According to r2SCAN+rVV10, HfBr4 adsorbed on bare Ru(0001) (coverage 0.99 per nm², intact) has a net QTAIM charge of the adsorbate of -0.28 e and a change in surface work function due to the adsorbate of -0.79 eV. At the rev-vdW-DF2 level, Si₂H₆* on Br-precovered Mo(110), 6.2 Br nm⁻² (in-plane cell area 1.12 nm²) (remark: an adsorbed state may be short-lived; only a state on top of the layer, and a chemisorbed one may have been missed; it may split as it lands) shows a net atoms-in-molecules (AIM) charge of the adsorbate of -0.02 e, a ΔΦ (after minus before adsorption) of 0.02 eV and a maximum harmonic vibrational wavenumber of the adsorbate of 2159 1/cm.